Computed values

At the PET-MAD-S 1.6 (machine-learned potential) level, BaTaNbF$_{6}$ (P312, trigonal) shows an E$_{form}$ of -2.95 eV/atom.
At the SevenNet-l3i5 (machine-learned potential) level, Mn$_{2}$W (C2/m, monoclinic) (remark: without LO-TO splitting) shows a top zone-centre optical mode of 325 1/cm.
At the HISS+SOC level, CaSiSeO$_{6}$ (P312, trigonal) (on the lattice of CaGeSeO6) shows a calculated band gap of 6.09 eV.
According to AM05, ordered Hf$_{0.5}$Zr$_{1.5}$P (I4mm, tetragonal) has a mean atomic volume of 17.7 Å³/atom.
At the HSE06 level, La$_{3}$CuSiSe$_{7}$ (P6$_{3}$, hexagonal) shows an a of 10.77 Å, a unit-cell parameter c of 6.103 Å, a crystallographic density D$_{x}$ of 5.753 g cm⁻³, an avg. NN distance r$_{NN}$ of 2.489 Å and an average distance between Si and its 4 nearest neighbours of 2.274 Å. When it is measured, a = 10.712 Å (hexagonal) and the density is 5.836 g/cm³ (hexagonal, calculated from X-ray cell).
At the PBEsol level, LiAl$_{2}$BiO$_{6}$ (R3, rhombohedral) (remark: doubtful) shows a static dielectric constant ε$_{0}$ of 13.2.
At the PBEsol level, BNbO$_{4}$ (F-43m, cubic) (+2% biaxial strain in the (001) plane, other dimensions held) shows a strain-induced change in total energy of 12.41 meV atom⁻¹ and a half-trace of the in-plane stress tensor (compression negative) of 5.240 GPa.
According to r2SCAN, Zr$_{3}$Zn (Pm-3n, cubic) has an a of 5.486 Å, a crystallographic density D$_{x}$ of 6.820 g cm⁻³ and an avg. NN distance r$_{NN}$ of 2.824 Å.
At the HSE06 level, Mn$_{2}$FeSn (F-43m, cubic) shows a mean atomic volume of 17.1 Å³/atom.
According to MACE-MPA-0 (machine-learned potential), Ta$_{2}$VNi (P4/mmm, tetragonal) has an elastic stiffness coefficient c$_{44}$ of 47.11 GPa, a ν$_{VRH}$ of 0.374, a longitudinal sound velocity v$_{l}$ (polycrystalline) of 4.398 km s⁻¹, a polycrystalline transverse sound velocity of 1.970 km s⁻¹ and an elastic Debye temperature θ$_{D}$ of 267.7 K.
According to HSE06, Ba$_{2}$ZnIn$_{3}$ (Cm, monoclinic) (on the lattice of Ba2MgIn3) has an electronic DOS in a window of about ±0.2 eV centered on the Fermi energy of 0.399 states/eV per atom.
At the r2SCAN level, Na$_{3}$Sr$_{3}$AsSb$_{2}$ (P-62m, hexagonal) (at 6 GPa) shows a mean atomic volume of 26.6 Å³/atom.